Relaxed structures from a DFT study of these cases:
- Mg on Ga's site with added H near the interface of amorphous HfO2 on amorphous InGaZnO4
- Mg on Ga's site near the interface of amorphous HfO2 on amorphous InGaZnO4

They can include metastable forms and reference structures, such as a clean host or a free molecule. Learned potentials proposed many of the starting structures, and made any amorphous part.

A periodic cell (Ga19HHf40In20MgO160Zn20, charge +2), relaxed in r2SCAN:
261
Lattice="11 0 0 0 11 0 0 0 26.3517" pbc="T T T"
O 7.893 1.088 0.072
O 6.035 8.46 0.102
In 1.699 9.387 0.237
O 4.396 5.744 0.361
O 5.188 0.148 0.468
O 3.418 8.333 0.629
Ga 0.871 4.364 0.715
O 10.38 5.612 0.817
In 9.584 2.147 0.879
Zn 5.19 2.071 0.959
O 0.211 7.963 1.169
O 7.652 9.796 1.536
O 7.202 5.484 1.566
Zn 6.937 7.527 1.577
In 4.857 9.609 1.803
In 1.901 1.098 1.895
In 9.698 9.492 1.894
O 0.756 10.314 1.909
O 0.708 2.849 1.966
O 1.826 5.392 2.027
In 3.612 6.651 2.048
Zn 7.255 0.615 2.069
Ga 9.013 5.535 2.14
O 3.64 2.278 2.23
O 6.528 2.437 2.383
O 8.722 7.434 2.352
O 9.216 3.711 2.57
Zn 6.144 4.268 2.621
Ga 0.676 6.829 2.575
O 9.201 0.962 2.718
O 5.285 7.767 2.772
O 3.255 10.568 2.806
Zn 3.011 3.919 2.992
O 2.056 7.854 3.207
O 4.612 5.046 3.392
O 5.862 10.877 3.417
O 10.445 5.934 3.644
Ga 1.777 9.676 3.59
Zn 4.316 1.08 3.687
Zn 8.149 2.497 3.724
In 0.069 3.842 3.766
O 10.176 9.229 3.969
O 1.218 0.591 4.117
In 8.948 7.529 4.545
In 10.163 0.302 4.584
O 1.953 3.961 4.633
O 7.542 5.798 4.593
In 5.603 6.798 4.621
Ga 6.737 10.171 4.856
O 7.032 8.405 5.013
O 10.19 2.592 5.167
O 6.983 2.964 5.174
O 3.576 6.5 5.234
O 8.174 0.316 5.31
O 3.758 1.945 5.429
O 2.309 9.49 5.434
In 3.53 4.453 5.861
Ga 7.218 4.589 5.944
Zn 5.545 1.957 6.025
In 2.019 0.626 6.058
Ga 2.898 7.895 6.15
O 5.828 10.92 6.314
O 5.518 5.165 6.471
O 9.758 7.452 6.508
O 10.996 10.663 6.504
Zn 0.234 8.732 6.827
Ga 10.623 3.018 6.896
O 4.587 8.266 6.936
Ga 7.843 0.834 7.046
O 8.293 4.75 7.449
O 1.624 7.377 7.355
O 0.027 4.713 7.49
Ga 4.787 9.964 7.479
O 1.017 1.9 7.565
Ga 9.659 6.007 7.585
O 6.565 2.062 7.713
O 9.242 2.053 7.74
Zn 5.478 6.703 7.712
O 3.14 10.834 7.754
O 3.092 4.229 7.985
Zn 1.64 5.649 8.223
O 8.456 10.535 8.204
In 10.458 0.357 8.452
H 3.076 0.325 8.594
O 7.121 7.146 8.647
Zn 2.115 2.713 8.895
O 0.415 9.442 8.87
In 7.875 3.25 8.97
O 5.664 10.288 9.062
Zn 5.66 1.208 9.233
In 7.506 9.056 9.24
O 4.568 6.093 9.378
O 10.096 6.626 9.359
O 4.108 2.309 9.557
Ga 4.402 4.217 9.573
O 3.548 8.605 9.851
Ga 1.982 9.498 9.909
O 6.263 4.281 10.08
Ga 10.611 8.274 10.082
O 2.01 5.649 10.198
O 2.255 0.196 10.406
O 10.115 0.971 10.402
O 7.084 1.711 10.409
Ga 3.273 6.925 10.517
O 9.052 3.831 10.58
In 6.426 6.456 10.568
O 9.117 9.115 10.695
O 1.556 2.714 10.76
Ga 9.62 5.559 10.799
Mg 4.934 9.615 10.759
O 1.199 8.183 11.059
O 6.505 8.545 11.114
In 8.406 0.454 11.394
Zn 0.668 0.73 11.536
In 3.426 1.672 11.478
O 3.73 4.061 11.578
Ga 1.699 4.372 11.564
O 8.221 6.33 11.678
Zn 6.748 3.183 11.771
O 5.051 0.211 11.947
O 10.956 5.069 11.949
O 4.543 6.833 11.962
In 9.746 3.2 12.515
O 0.196 10.08 12.583
In 8.55 8.422 12.66
O 4.451 10.007 12.673
Ga 4.472 5.207 12.833
O 7.972 2.087 12.901
Ga 0.957 8.456 13.003
O 6.162 4.472 13.115
O 8.024 10.455 13.124
O 10.951 1.706 13.171
Zn 5.551 8.337 13.248
O 2.752 1.111 13.326
O 10.378 7.484 13.336
O 1.964 6.839 13.401
O 1.573 4.048 13.468
Zn 7.728 5.758 13.701
O 7.152 7.578 13.863
O 9.417 4.623 14
Hf 0.262 5.737 14.093
Zn 10.433 10.884 14.062
Zn 3.283 10.419 14.246
Hf 1.584 2.28 14.446
O 4.208 5.528 14.63
Hf 7.513 0.972 14.686
O 1.871 9.002 14.669
O 4.651 8.379 15.022
O 5.753 2.3 15.086
Hf 2.986 7.204 15.19
Hf 5.62 4.264 15.403
O 9.119 10.986 15.443
O 0.817 0.444 15.538
O 7.311 5.216 15.628
O 8.562 2.425 15.71
O 6.169 10.881 15.744
O 3.03 2.739 15.825
O 0.227 2.947 15.828
O 1.656 5.707 15.768
O 10.219 6.084 15.857
O 3.475 10.761 16.121
Hf 9.179 4.357 16.182
Hf 4.605 1.329 16.549
Hf 10.158 1.313 16.619
Hf 5.764 9.072 16.661
Hf 1.284 9.796 16.735
O 7.473 8.162 16.89
O 2.377 7.927 17.044
O 10.788 8.323 17.1
O 5.373 4.316 17.328
Hf 1.821 3.44 17.442
Hf 0.598 6.474 17.404
O 10.884 4.385 17.617
O 5.008 7.423 17.721
O 10.511 10.675 17.812
O 8.287 4.72 17.93
O 5.899 1.525 18.052
Hf 6.732 6.179 18.117
Hf 9.021 8.841 18.103
O 9.342 2.065 18.298
O 3.492 2.34 18.264
O 2.258 10.297 18.341
O 1.036 1.974 18.47
O 2.118 5.226 18.504
O 5.147 9.931 18.474
O 7.995 10.497 18.577
Hf 3.549 8.551 18.969
Hf 5.243 3.274 19.16
O 8.1 7.267 19.152
Hf 9.83 3.868 19.291
O 10.589 6.18 19.272
Hf 9.655 0.497 19.636
O 1.667 7.832 19.634
Hf 6.325 0.281 19.745
Hf 2.567 0.897 19.653
O 5.822 5.383 19.659
O 9.979 8.966 19.943
O 6.864 2.583 20.174
Hf 1.391 5.83 20.339
O 4.577 1.32 20.352
O 8.622 4.864 20.498
O 0.516 0.236 20.574
O 4.28 7.651 20.591
O 3.015 9.987 20.578
O 9.698 2.285 20.748
O 0.457 4.074 20.659
O 4.17 3.885 20.765
O 8.114 0.237 20.941
Hf 9.265 6.77 20.858
Hf 0.793 9.181 20.999
O 2.276 2.049 21.342
O 5.996 9.962 21.422
Hf 4.684 5.78 21.554
Hf 7.58 3.603 21.742
O 0.169 7.07 21.706
O 7.921 7.881 21.839
Hf 0.39 2.291 21.861
O 2.561 5.994 21.944
O 6.518 5.258 22.246
Hf 4.184 9.287 22.219
Hf 4.144 2.386 22.295
Hf 7.905 9.826 22.392
O 10.082 9.597 22.546
O 2.075 8.748 22.563
O 4.046 0.285 22.818
O 8.962 5.644 22.826
O 6.184 2.482 22.877
O 5.078 7.445 23.041
O 8.761 2.903 23.241
O 4.152 4.336 23.174
O 0.612 0.858 23.435
Hf 1.544 7.013 23.412
O 0.447 3.451 23.497
Hf 7.281 6.761 23.521
O 8.53 0.144 24.025
O 7.255 8.797 24.108
O 3.272 2.173 24.28
Hf 9.717 4.452 24.322
Hf 10.418 10.444 24.356
O 3.969 9.323 24.468
O 6.138 0.337 24.563
Hf 7.342 2.019 24.556
O 0.115 6.063 24.555
O 2.962 6.392 24.665
Hf 4.142 0.288 24.849
O 5.907 5.907 24.823
O 0.632 8.667 24.885
Hf 1.218 2.098 24.984
Hf 3.989 4.38 25.136
O 8.518 6.403 25.22
Hf 4.595 7.476 25.238
O 8.247 3.641 25.565
O 5.564 3.119 25.715
Hf 10.188 7.295 25.846
Hf 7.299 10.052 25.784
O 10.831 0.807 25.922
O 10.754 3.351 25.898
O 9.32 9.268 25.907
O 2.261 3.732 26.009
O 2.403 0.44 26.12
Zn 6.865 4.867 26.13

A periodic cell (Ga19HHf40In20MgO160Zn20, charge +2), relaxed in r2SCAN:
261
Lattice="11 0 0 0 11 0 0 0 26.3517" pbc="T T T"
O 7.867 1.045 0.069
O 6.053 8.406 0.108
In 1.734 9.321 0.22
O 4.411 5.699 0.436
O 5.193 0.086 0.466
Ga 0.899 4.343 0.716
O 3.442 8.266 0.667
In 9.54 2.168 0.86
O 10.412 5.61 0.893
Zn 5.239 2.018 0.971
O 0.226 7.97 1.124
O 7.645 9.767 1.539
O 7.215 5.453 1.646
Zn 6.997 7.525 1.587
In 4.848 9.561 1.815
In 9.714 9.557 1.845
In 1.905 1.048 1.886
O 0.76 10.301 1.855
O 0.787 2.854 1.995
O 1.864 5.367 2.004
Zn 7.269 0.594 2.057
O 3.674 2.164 2.191
Ga 9.023 5.518 2.223
In 3.647 6.604 2.174
O 8.796 7.452 2.324
O 6.587 2.423 2.397
Ga 0.67 6.777 2.48
O 9.248 0.898 2.642
O 9.244 3.678 2.632
Zn 6.147 4.247 2.716
O 5.364 7.735 2.789
O 3.222 10.45 2.842
Zn 2.957 3.784 2.896
O 2.009 7.823 3.162
O 5.863 10.85 3.4
O 4.543 4.874 3.48
Ga 1.635 9.621 3.564
Zn 4.261 0.957 3.691
O 10.483 5.934 3.656
Zn 8.131 2.483 3.785
In 0.119 3.848 3.787
O 10.325 9.296 3.926
O 1.248 0.608 4.098
In 9.117 7.604 4.506
In 10.199 0.388 4.553
O 2.014 3.966 4.61
O 7.69 5.955 4.561
In 5.797 7.099 4.73
Ga 6.836 10.334 4.84
O 3.693 6.74 5.01
O 7.263 8.602 5.031
O 8.183 0.612 5.22
O 10.251 2.607 5.197
O 6.927 3.196 5.165
O 3.773 1.758 5.392
O 2.039 9.413 5.457
In 3.684 4.706 5.576
Ga 7.315 4.797 5.935
Zn 5.492 2.146 6.003
In 2.036 0.631 6.07
Ga 2.949 7.958 6.099
O 5.976 0.069 6.338
O 5.659 5.546 6.356
O 9.924 7.515 6.471
O 10.945 10.764 6.483
Zn 0.38 8.819 6.702
O 4.686 8.451 6.768
Ga 10.704 2.976 6.932
Ga 7.775 0.981 7.024
O 0.175 4.684 7.389
O 1.787 7.342 7.377
O 8.326 5.054 7.514
Ga 9.961 6.045 7.511
Ga 4.844 10.137 7.45
O 1.046 1.873 7.658
O 6.505 2.242 7.704
O 3.378 4.402 7.66
Zn 5.258 6.87 7.728
O 3.139 10.786 7.718
O 9.202 2.174 7.758
Zn 1.833 5.537 8.098
O 8.426 10.598 8.074
H 7.649 6.615 8.15
In 10.394 0.353 8.428
O 7.065 7.269 8.587
O 0.594 9.514 8.8
In 7.822 3.407 8.962
O 5.687 10.452 9.07
Zn 5.522 1.405 9.225
Zn 2.081 2.135 9.222
Ga 2.361 9.953 9.217
O 10.281 6.622 9.292
In 7.593 9.203 9.28
Ga 4.226 4.439 9.371
O 4.55 6.341 9.394
O 4.013 2.541 9.692
O 3.559 8.749 9.834
O 6.141 4.431 10.036
Ga 10.927 8.278 10.021
O 2.392 5.329 10.128
O 2.296 0.355 10.381
O 10.126 0.914 10.385
O 7.005 1.874 10.373
Ga 3.088 7.092 10.55
O 9.308 8.988 10.53
O 9.041 3.887 10.586
Ga 9.667 5.62 10.742
In 6.314 6.521 10.683
Mg 4.949 9.719 10.774
O 1.455 2.658 10.995
O 6.548 8.623 11.004
O 1.362 7.865 11.099
In 8.361 0.689 11.379
Zn 0.68 0.602 11.576
O 8.234 6.392 11.567
In 3.453 1.788 11.689
Ga 1.713 4.34 11.677
Zn 6.727 3.358 11.752
O 0.006 5.154 11.899
O 4.476 6.899 11.976
O 5.085 0.285 12.053
O 3.564 3.948 12.124
In 9.831 3.248 12.517
In 8.649 8.434 12.495
O 0.203 9.933 12.542
O 4.506 10.042 12.726
O 7.909 2.195 12.886
Ga 4.419 5.319 12.937
Ga 1.015 8.332 12.976
O 8.084 10.482 12.986
O 6.174 4.641 13.11
O 10.754 1.552 13.173
O 2.588 0.995 13.368
O 10.386 7.455 13.371
Zn 5.597 8.45 13.37
O 2.01 6.706 13.469
O 1.2 3.912 13.595
Zn 7.77 5.838 13.761
O 7.229 7.664 13.753
O 9.371 4.63 14.006
Zn 10.226 10.727 13.951
Hf 0.233 5.718 14.159
Zn 3.238 10.357 14.269
Hf 1.38 2.119 14.511
Hf 7.371 0.988 14.614
O 1.873 8.917 14.672
O 4.257 5.559 14.763
O 5.612 2.289 15.017
O 4.65 8.389 15.08
Hf 2.991 7.172 15.274
Hf 5.673 4.258 15.398
O 8.915 10.901 15.377
O 0.625 0.33 15.519
O 8.354 2.38 15.718
O 7.33 5.256 15.694
O 6.047 10.867 15.695
O 1.635 5.691 15.828
O 2.828 2.633 15.858
O 10.995 2.814 15.893
O 10.184 6.026 15.919
O 3.336 10.765 16.147
Hf 9.183 4.272 16.216
Hf 4.512 1.317 16.533
Hf 9.938 1.17 16.572
Hf 5.777 9.059 16.717
Hf 1.255 9.768 16.753
O 7.473 8.123 16.898
O 2.367 7.912 17.1
O 10.773 8.279 17.124
O 5.354 4.229 17.305
Hf 1.766 3.378 17.514
Hf 0.582 6.434 17.457
O 10.883 4.35 17.643
O 5.01 7.387 17.724
O 10.464 10.629 17.819
O 5.837 1.465 18.029
O 8.29 4.641 17.961
Hf 6.74 6.124 18.104
Hf 9.009 8.786 18.13
O 9.319 2.021 18.295
O 3.46 2.295 18.273
O 2.194 10.271 18.381
O 5.114 9.889 18.503
O 2.11 5.171 18.551
O 7.967 10.454 18.564
O 1.015 2.001 18.671
Hf 3.523 8.51 18.996
Hf 5.219 3.22 19.154
O 8.092 7.201 19.16
Hf 9.83 3.814 19.316
O 10.574 6.122 19.313
Hf 9.651 0.46 19.646
O 5.819 5.311 19.64
Hf 2.551 0.856 19.692
O 1.644 7.778 19.66
Hf 6.305 0.249 19.751
O 9.96 8.918 19.965
O 6.843 2.503 20.154
O 4.555 1.276 20.366
Hf 1.383 5.782 20.383
O 8.619 4.803 20.535
O 0.491 0.182 20.616
O 4.268 7.589 20.603
O 3.005 9.928 20.598
O 0.431 4.043 20.721
O 9.671 2.238 20.767
O 4.167 3.836 20.783
O 8.104 0.186 20.934
Hf 9.252 6.715 20.896
Hf 0.773 9.13 21.031
O 2.268 2.002 21.386
O 5.982 9.923 21.428
Hf 4.679 5.726 21.57
Hf 7.547 3.53 21.728
O 0.161 7.029 21.741
O 7.89 7.836 21.841
Hf 0.376 2.243 21.872
O 2.559 5.946 21.982
Hf 4.178 9.229 22.237
Hf 4.129 2.339 22.317
O 6.52 5.204 22.253
Hf 7.894 9.783 22.394
O 2.075 8.695 22.583
O 10.068 9.551 22.561
O 4.03 0.222 22.83
O 6.165 2.418 22.87
O 8.968 5.658 22.86
O 5.083 7.388 23.062
O 4.157 4.291 23.202
O 8.712 2.902 23.264
O 0.608 0.818 23.447
O 0.414 3.402 23.515
Hf 7.258 6.721 23.536
Hf 1.541 6.971 23.45
O 8.517 0.113 24.02
O 7.259 8.752 24.115
O 3.27 2.118 24.291
Hf 9.705 4.421 24.337
Hf 10.403 10.419 24.364
O 3.957 9.261 24.5
O 6.124 0.296 24.558
Hf 7.305 1.992 24.577
O 0.105 6.023 24.594
O 2.959 6.342 24.707
Hf 4.128 0.236 24.855
O 5.895 5.84 24.857
O 0.617 8.628 24.878
Hf 1.212 2.067 24.994
Hf 4.021 4.344 25.168
O 8.494 6.333 25.268
Hf 4.589 7.421 25.294
O 8.271 3.582 25.631
O 5.59 3.056 25.713
Hf 7.276 10.018 25.784
O 10.798 0.811 25.918
O 10.769 3.354 25.922
Hf 10.166 7.269 25.863
O 9.309 9.247 25.907
O 2.284 3.685 26.013
O 2.387 0.384 26.11
Zn 6.92 4.873 26.182

A periodic cell (Ga19HHf40In20MgO160Zn20, charge +2), relaxed in r2SCAN:
261
Lattice="11 0 0 0 11 0 0 0 26.3517" pbc="T T T"
O 7.912 1.008 0.056
O 6.084 8.368 0.097
In 1.752 9.278 0.246
O 4.429 5.678 0.436
O 5.205 0.07 0.477
Ga 0.901 4.31 0.726
O 3.472 8.235 0.673
In 9.569 2.132 0.88
O 10.399 5.565 0.875
Zn 5.248 2.01 0.998
O 0.233 7.929 1.124
O 7.649 9.746 1.525
Zn 7.001 7.476 1.592
O 7.214 5.405 1.669
In 4.871 9.539 1.82
In 9.719 9.533 1.85
In 1.907 1.022 1.89
O 0.767 10.268 1.853
Zn 7.281 0.574 2.04
O 0.779 2.825 1.999
O 1.868 5.342 2.003
O 3.674 2.144 2.2
Ga 9.027 5.487 2.223
In 3.665 6.574 2.195
O 8.806 7.429 2.308
O 6.623 2.404 2.377
Ga 0.683 6.754 2.488
O 9.271 0.842 2.628
O 9.251 3.644 2.649
O 5.383 7.72 2.789
O 3.228 10.421 2.83
Zn 2.971 3.753 2.934
Zn 6.193 4.215 2.854
O 2.019 7.806 3.148
O 5.87 10.841 3.396
O 4.532 4.874 3.491
O 10.481 5.914 3.646
Ga 1.644 9.599 3.57
Zn 4.253 0.918 3.693
Zn 8.134 2.451 3.806
In 0.128 3.835 3.797
O 10.335 9.281 3.927
O 1.248 0.605 4.076
In 10.203 0.381 4.546
In 9.124 7.595 4.508
O 2.018 3.987 4.631
O 7.669 5.986 4.562
In 5.806 7.164 4.76
Ga 6.846 10.371 4.848
O 3.704 6.804 5.001
O 7.292 8.646 5.025
O 6.824 3.278 5.053
O 8.175 0.69 5.2
O 10.267 2.609 5.215
O 3.759 1.725 5.375
O 2.054 9.421 5.452
In 3.675 4.787 5.59
Ga 7.279 4.82 5.93
Zn 5.461 2.186 5.974
In 2.016 0.652 6.055
Ga 2.997 8.002 6.143
O 5.986 0.115 6.339
O 5.647 5.599 6.378
O 9.925 7.517 6.467
O 10.953 10.754 6.456
Zn 0.391 8.799 6.695
O 4.731 8.504 6.771
Ga 10.692 3.044 6.949
Ga 7.755 1.04 7.022
O 0.106 4.755 7.441
O 1.816 7.398 7.403
O 8.334 4.945 7.452
Ga 4.834 10.199 7.452
O 3.319 4.402 7.646
Ga 9.812 6.093 7.569
O 1.04 1.907 7.651
O 6.487 2.324 7.659
O 3.108 10.807 7.703
O 9.2 2.201 7.756
Zn 5.49 6.976 7.762
Zn 1.779 5.575 8.081
O 8.406 10.658 8.059
In 10.388 0.385 8.368
O 7.068 7.39 8.787
O 0.558 9.544 8.802
In 7.833 3.46 8.944
O 5.635 10.562 9.08
Zn 5.538 1.514 9.231
Zn 2.1 2.173 9.209
Ga 2.318 9.984 9.193
Ga 4.225 4.5 9.312
O 4.527 6.384 9.342
O 10.236 6.674 9.326
In 7.542 9.287 9.268
O 4.015 2.62 9.73
O 3.543 8.801 9.816
O 6.125 4.47 10.027
Ga 10.867 8.341 10.039
O 2.371 5.392 10.117
O 10.227 0.933 10.322
O 7.082 1.912 10.323
O 2.379 0.369 10.406
Ga 3.087 7.138 10.483
In 6.334 6.575 10.601
O 9.245 9.05 10.572
O 8.945 3.975 10.669
Ga 9.595 5.705 10.777
Mg 4.743 9.968 10.768
O 1.46 2.728 10.972
O 1.347 7.923 11.082
O 6.427 8.974 11.154
In 8.504 0.796 11.36
Zn 0.732 0.616 11.569
Ga 1.659 4.427 11.64
O 8.188 6.529 11.616
Zn 6.803 3.439 11.699
In 3.41 1.924 11.757
H 6.869 9.635 11.797
O 10.971 5.25 11.908
O 4.548 6.971 11.945
O 5.028 0.428 12.143
O 3.456 4.046 12.223
O 0.126 9.909 12.51
In 9.835 3.334 12.591
In 8.775 8.493 12.608
O 7.788 10.466 12.749
O 4.444 10.164 12.77
O 7.905 2.241 12.867
Ga 4.416 5.4 12.923
O 10.658 1.52 13.042
Ga 1.056 8.353 12.96
O 6.162 4.668 13.114
Zn 5.535 8.45 13.343
O 2.423 1.067 13.356
O 2.036 6.717 13.437
O 10.428 7.51 13.464
O 1.001 3.899 13.615
Zn 7.669 5.931 13.793
O 7.235 7.777 13.79
O 9.246 4.749 14.006
Zn 10.277 10.758 13.958
Hf 0.228 5.761 14.19
Zn 3.201 10.485 14.288
Hf 7.171 1 14.471
Hf 1.216 2.122 14.578
O 1.907 8.963 14.634
O 5.396 2.218 14.758
O 4.275 5.584 14.765
O 4.677 8.436 15.084
O 8.759 10.885 15.161
Hf 5.609 4.154 15.309
Hf 3.023 7.228 15.256
O 0.478 0.326 15.501
O 10.518 2.695 15.632
O 7.984 2.352 15.736
O 5.954 10.9 15.71
O 1.643 5.787 15.779
O 7.178 5.254 15.857
O 2.54 2.652 15.962
O 10.175 5.97 15.959
Hf 9.141 4.205 16.138
O 3.205 10.901 16.159
Hf 9.669 1.083 16.508
Hf 4.537 1.383 16.544
Hf 5.845 9.048 16.716
Hf 1.294 9.82 16.763
O 7.573 8.137 16.861
O 4.946 3.609 17.035
O 2.436 7.949 17.096
O 10.839 8.259 17.107
Hf 0.622 6.4 17.441
O 0.064 4.212 17.524
O 5.115 7.357 17.652
Hf 1.952 3.378 17.761
O 10.478 10.636 17.753
O 8.477 4.643 17.933
Hf 6.96 6.161 17.943
O 5.876 1.352 18.047
Hf 9.1 8.801 18.111
O 9.327 1.992 18.267
O 3.462 2.083 18.37
O 2.182 10.249 18.431
O 5.153 9.81 18.519
O 8.022 10.472 18.482
O 2.208 5.246 18.589
O 1.015 2.083 18.911
Hf 3.575 8.438 18.987
Hf 5.299 3.117 19.126
O 8.208 7.198 19.14
Hf 9.979 3.739 19.245
O 5.964 5.047 19.172
O 10.627 6.042 19.271
Hf 9.73 0.426 19.641
O 1.654 7.781 19.669
Hf 6.355 0.189 19.76
Hf 2.597 0.776 19.779
O 10.02 9.045 19.924
O 6.905 2.408 20.167
O 4.627 1.214 20.433
Hf 1.421 5.817 20.41
O 8.698 4.698 20.469
O 4.273 7.396 20.539
O 3.108 9.85 20.607
O 0.567 0.159 20.666
O 9.733 2.201 20.75
O 4.288 3.825 20.77
O 0.488 4.064 20.751
O 8.166 0.105 20.903
Hf 9.277 6.58 20.883
Hf 0.788 9.111 21.05
O 2.343 1.995 21.443
O 6.031 9.841 21.439
Hf 7.619 3.486 21.701
Hf 4.622 5.676 21.686
O 0.153 7.016 21.724
O 7.975 7.767 21.83
Hf 0.434 2.24 21.862
O 6.54 5.197 22.122
O 2.532 5.896 22.057
Hf 4.196 2.301 22.332
Hf 4.217 9.217 22.275
Hf 7.96 9.716 22.379
O 2.109 8.663 22.59
O 10.124 9.507 22.565
O 8.956 5.54 22.824
O 4.074 0.185 22.852
O 6.219 2.42 22.883
O 5.087 7.344 23.068
O 4.167 4.258 23.229
O 8.767 2.833 23.254
O 0.636 0.793 23.447
O 0.45 3.373 23.525
Hf 7.274 6.667 23.516
Hf 1.539 6.965 23.498
O 8.545 0.058 24.004
O 7.28 8.699 24.088
O 3.315 2.083 24.314
Hf 9.723 4.368 24.341
Hf 10.438 10.393 24.37
O 3.993 9.23 24.513
O 6.152 0.27 24.569
Hf 7.356 1.949 24.569
O 0.095 5.995 24.585
O 2.962 6.329 24.729
O 5.913 5.789 24.84
Hf 4.156 0.208 24.892
O 0.64 8.592 24.891
Hf 1.237 2.031 24.995
Hf 4.032 4.305 25.206
O 8.505 6.302 25.226
Hf 4.615 7.385 25.312
O 8.274 3.558 25.611
O 5.602 3.041 25.739
Hf 7.306 9.976 25.772
O 10.827 0.773 25.918
O 10.781 3.308 25.924
Hf 10.162 7.233 25.869
O 9.326 9.212 25.899
O 2.293 3.654 26.027
O 2.406 0.344 26.118
Zn 6.896 4.807 26.213
